Zr$_{4}$VNi$_{4}$P$_{4}$ (I4/m) by r2SCAN -> C$_{abs}$/V of a small sphere in water (400–700 nm) 13 μm²/μm³, C$_{abs}$/V of a small sphere in water (700–1350 nm) 5.6 μm²/μm³
NiNF (P-3m1) by HSE06 -> calculated smallest direct band-gap energy E$_{g}$,dir 2.29 eV